Computed values

## wurtzite AlN with substitutional Mg on 12.5% of cations, charge-compensated by N vacancies on 4.17% of the N sublattice, stress-free, one quasi-random Al42Mg6N46 cell, uniform polarization reversal through the layered hexagonal structure
r²SCAN+rVV10 results
remark: this method missed its lab check; real films switch at far lower fields
intrinsic switching field from the maximum slope of the energy path, forward: 22.8 MV/cm
Ec (intrinsic, max. path slope, backward): 22.7 MV/cm

## polar orthorhombic (Pca21) Hf0.5Zr0.5O2 with Ba on 3.12% of the cation sites and compensating vacancies on 1.56% of the O sites, (001) film at -3% biaxial strain, one quasi-random Zr16Hf15BaO63 cell, uniform polarization reversal with the polar and spacer layers swapping roles
r2SCAN meta-GGA results
remark: the same calculation in r2SCAN+rVV10 missed its lab check; real films switch at far lower fields
intrinsic switching field from the maximum slope of the energy path, forward: 14.7 MV/cm
Ec (intrinsic, max. path slope, backward): 10.9 MV/cm

## polar orthorhombic (Pca21) Hf0.5Zr0.5O2 with Tb on 6.25% of the cation sites and compensating vacancies on 1.56% of the O sites, stress-free, one quasi-random Hf15Zr15Tb2O63 cell, uniform polarization reversal with oxygen crossing the cation planes, through Pbcm
r²SCAN+rVV10 results
remark: this method missed its lab check; real films switch at far lower fields
intrinsic switching field from the maximum slope of the energy path, forward: 17.1 MV/cm
Ec (intrinsic, max. path slope, backward): 15.9 MV/cm

## Hf0.5Zr0.5O2 (polar orthorhombic, No. 29) doped with La and Ta on 6.25% and 6.25% of the cation sites respectively, (001) film at 0% biaxial strain, one quasi-random Hf14Zr14La2Ta2O64 cell, uniform polarization reversal with oxygen crossing the cation planes, through Pbcm
r²SCAN+rVV10 results
remark: this method missed its lab check; real films switch at far lower fields
intrinsic switching field from the maximum slope of the energy path, forward: 15.8 MV/cm
Ec (intrinsic, max. path slope, backward): 15.3 MV/cm